1. scandium orthotantalate [Pnc2], antisite Ta on the Sc sublattice (Ta_{Sc}): HSE06 charge-state transition level (-/2-) referenced to the VBM 5.03 eV, charge-state transition level (-/2-) under the CBM 0.21 eV
2. alpha-aluminum(III) oxide [R-3c], vacancy–La complex (V_{O}–La_{Al}): r2SCAN charge-state transition level (2+/+) referenced to the VBM 3.35 eV, charge-state transition level (+/0) referenced to the VBM 4.01 eV, charge-state transition level (0/-) referenced to the VBM 6.12 eV, charge-state transition level (-/2-) referenced to the VBM 7.19 eV